Computed values

orthorhombic CdZnGeO4 (I2_12_12_1, #24), neutral Ge monovacancy (V_Ge), 28-atom cell, chemical potentials of the pure elements; vdW-DF-cx (remark: doubtful: it includes the strain energy of another functional's geometry); formation energy 10.10 eV